DFT results

amorphous SiO2 with an OH coverage of 4.1 nm⁻², etch step (*O)2SiF(OH) + HCl(g) → (*O)2SiClF + H2O(g) (HCl replacing OH), Si site with initial d(Si–F) = 1.59 Å and d(Si–O) = 1.59, 1.61, 1.63 Å, 1.45 nm² supercell | r2SCAN+rVV10 (remark: one patch of a glass that a learned potential made; one site of one small amorphous model; the reference surface relaxed to a lower form; the surface is metastable, as it has a lower form) | zero-point energy contribution to the adsorption energy prior to reaction: 0.06 eV